ZrTiSi2 [Pmn21], -2% biaxial strain in the (010) plane by PET-OMat-S (machine-learned potential) -> V/N 16 Å³/atom